Compound & Space group & System & Theory & Remark & Net p spin on the atom (in its PAW sphere) [electrons] \\
\hline
o-HfO$_{2}$ & No. 29 & pair made of tantalum incorporated on the hafnium sublattice and aluminum incorporated on the hafnium sublattice, charge +1, spin 1/2, about C1 symmetry, nucleus: O with 3 Hf at 2.02 to 2.22 Å, 2.68 Å from the atom with the most spin & HSE06 hybrid DFT & the electron may be partly the host's own & 0.046 \\
monoclinic ZrO$_{2}$ & - & lithium incorporated on the zirconium sublattice, charge -2, spin 1/2, about C1 symmetry, nucleus: O with 2 Zr at 2.17 to 2.23 Å and 1 Li at 2.18 Å, with the most spin & HSE06 hybrid DFT & this charge is never the stable one & 0.701 \\